First-principles data

crystal, symmetry, system, functional, result, lab value
rhombohedral AlGaNP, R3m, -, LDA, frequency of the lowest Γ-point optical mode (negative values denote imaginary frequencies) 119.6 cm-1, -
orthorhombic ZnMgSi2O6, Pmc2_1, -, SevenNet-l3i5+D3(BJ) (machine-learned potential), frequency of the lowest Γ-point optical mode (negative values denote imaginary frequencies) 138.4 cm-1, -
Lu2Si2O7, C2/m, +1.2% uniaxial strain along [100], PBEsol, frequency of the lowest Γ-point optical mode (negative values denote imaginary frequencies) 88.66 cm-1; mean high-frequency relative permittivity 3.323; n∞ (orientational average) 1.823, Lu2Si2O7 (C2/m): refractive index = 1.74 (Ce-doped)
AuCu3-type Ga3Lu, -, +1.5% uniaxial strain along [111], BLYP, frequency of the lowest Γ-point optical mode (negative values denote imaginary frequencies) 43.00 cm-1, -
GaTlS2, -, free-standing 2D crystal, r2SCAN, frequency of the lowest Γ-point optical mode (negative values denote imaginary frequencies) 49.14 cm-1, -
L12 Ru3Nb, Pm-3m, -2.4% biaxial strain in the (001) plane, PBEsol, frequency of the lowest Γ-point optical mode (negative values denote imaginary frequencies) 146.1 cm-1, -
B2 CdAu, Pm-3m, +0.8% biaxial strain in the (001) plane, PBEsol, frequency of the lowest Γ-point optical mode (negative values denote imaginary frequencies) 120.7 cm-1, -
trigonal WSiC2, P3m1, +0.75% biaxial strain in the (0001) plane, PBE, frequency of the lowest Γ-point optical mode (negative values denote imaginary frequencies) 155.3 cm-1, -
rhombohedral MoTi4N5, R-3m, -, PET-OMAD-S (machine-learned potential), frequency of the lowest Γ-point optical mode (negative values denote imaginary frequencies) 115.1 cm-1, -
monoclinic Nb3AsP2, Cm, Cm order with 25% unlike pairs, PET-MAD-S 1.6 (machine-learned potential), frequency of the lowest Γ-point optical mode (negative values denote imaginary frequencies) 118.3 cm-1, -
WSe2, -, sheet, SCAN, frequency of the lowest Γ-point optical mode (negative values denote imaginary frequencies) 182.4 cm-1, -
α-Pt2Si, -, +2.4% biaxial strain in the (110) plane, PBEsol, frequency of the lowest Γ-point optical mode (negative values denote imaginary frequencies) 117.5 cm-1, -